Calculated properties

Q: What does MACE-MPA-0+D3(BJ) (machine-learned potential) give for AgZnGaTe3 (010) [No. 8] (10.8 Å film)?
A: The surface energy γ is 0.40 J m⁻².

Q: What does HSE06 hybrid DFT give for Cu2HfP2 (11-20) [No. 164] (9.4 Å film) (remark: doubtful: it includes the strain energy of another functional's geometry)?
A: The surface energy γ is 1.22 J m⁻².

Q: What does DFT (PBEsol) give for Ba3Pd7In2 (100) [No. 12] (14.0 Å film)?
A: The surface energy γ is 0.96 J m⁻².

Q: What does PBEsol+U give for β-ZnMoO4 (001) (9.7 Å film) (remark: doubtful: it includes the strain energy of another functional's geometry)?
A: The surface energy γ is 0.78 J m⁻².

Task: estimate the DFT-LDA result for the (100) surface of TiCrN [P4/nmm] (7.3 Å film) (remark: doubtful: it includes the strain energy of another functional's geometry).
Answer: surface energy γ 3.63 J m⁻²

Task: estimate the DFT-LDA result for Sr5N2S2 (010) [No. 12] (9.7 Å film) (remark: doubtful: it includes the strain energy of another functional's geometry).
Answer: surface energy γ 0.71 J m⁻²

Task: estimate the OFR2 result for Ir3Rh2 (110) [No. 139] (7.6 Å film) (remark: doubtful: it includes the strain energy of another functional's geometry).
Answer: surface energy γ 3.07 J m⁻²

Q: What does DFT-LDA give for the (100) surface of HfNbPd [P4/nmm] (6.8 Å film) (remark: doubtful: it includes the strain energy of another functional's geometry)?
A: The surface energy γ is 2.66 J m⁻².

Q: What does HSE12 give for the (100) surface of AgHg2BSe4 [I-4] (11.5 Å film) (remark: doubtful: it includes the strain energy of another functional's geometry)?
A: The surface energy γ is 0.41 J m⁻².

Task: estimate the PET-OMat-S (machine-learned potential) result for NiAgIn2 (010) [No. 44] (8.6 Å film) (remark: doubtful: the cells may differ in a second way, such as a distortion that only some of them made, so their differences needn't come from the stated change).
Answer: surface energy γ 0.72 J m⁻²

Q: What does DFT-LDA give for CaMg5Se6 (010) [No. 12] (17.6 Å film) (remark: doubtful: it includes the strain energy of another functional's geometry)?
A: The surface energy γ is 1.05 J m⁻².

Q: What does r²SCAN+D4 give for the (010) surface of Cd2Hg3STe4 [Cm] (6.8 Å film) (remark: doubtful: it includes the strain energy of another functional's geometry)?
A: The surface energy γ is 0.30 J m⁻².

Q: What does r²SCAN+rVV10 give for the (010) surface of MgNiSi [Pnma] (9.9 Å film)?
A: The surface energy γ is 1.71 J m⁻².

Q: What does HSE06 hybrid DFT give for MgSc4Al5 (101) [No. 123] (12.5 Å film) (remark: doubtful: it includes the strain energy of another functional's geometry)?
A: The surface energy γ is 1.41 J m⁻².

Q: What does r2SCAN meta-GGA give for RuPd5GeSi2 (110) [No. 38] (6.9 Å film)?
A: The surface energy γ is 1.57 J m⁻².

Task: estimate the DFT (PBEsol) result for the (100) surface of Zn5SeTe4 [I-4m2] (6.4 Å film).
Answer: surface energy γ 0.36 J m⁻²

Task: estimate the HSE06 hybrid DFT result for Be6NiZn (11-20) [No. 166] (5.5 Å film) (remark: doubtful: it includes the strain energy of another functional's geometry).
Answer: surface energy γ 1.79 J m⁻²

Task: estimate the WC result for the (010) surface of GaAlAsSb [Pmm2] (10.5 Å film) (remark: doubtful: it includes the strain energy of another functional's geometry).
Answer: surface energy γ 0.67 J m⁻²

Q: What does DFT-LDA give for Sr2Zr3O8 (110) [No. 12] (5.6 Å film) (remark: doubtful: it includes the strain energy of another functional's geometry)?
A: The surface energy γ is 1.26 J m⁻².

Q: What does r²SCAN+D3(BJ)+SOC give for MgZrPtPd (110) [No. 216] (6.9 Å film) (remark: doubtful: it includes the strain energy of another functional's geometry)?
A: The surface energy γ is 1.78 J m⁻².

Q: What does DFT (PBEsol) give for AgP3O8 (110) [No. 12] (8.2 Å film)?
A: The surface energy γ is 0.15 J m⁻².

Q: What does DFT (PBEsol) give for W2RuPt (100) [No. 139] (5.8 Å film)?
A: The surface energy γ is 3.62 J m⁻².

Q: What does DFT (PBEsol) give for CuSe2 (11-20) [No. 194] (9.5 Å film)?
A: The surface energy γ is 0.43 J m⁻².

Q: What does DFT (PBEsol) give for the (11-20) surface of Hf2Ti2C3N [R-3m] (4.7 Å film)?
A: The surface energy γ is 3.67 J m⁻².